With PET-OMat-S (machine-learned potential), we obtain for Ta3WO8 (Cmmm) a bulk elastic modulus of 219 GPa.
Calculations on NbAlN2 (P-3m1) (+2.4% biaxial strain in the (0001) plane) with PBE yield a cell parameter a of 2.977 Å, a unit cell dimension c of 5.315 Å, a ρ of 6.021 g cm⁻³, a mean nearest-neighbour distance of 2.126 Å, a shortest bond length from N to its first coordination sphere of 2.076 Å and a longest N bond length in the first coordination shell of 2.276 Å.